DFT results

| Formula | Case | Method | Transition-state Bader charge of the reacting Ir atom [e] |
|---|---|---|---|
| clean Ir(111) surface | etch step O2(g) → O (on 1 Ir) + O (on 3 Ir) (O2 breaking its O-O bond), 1.02 nm² slab cell | r2SCAN+rVV10 | 0.34 |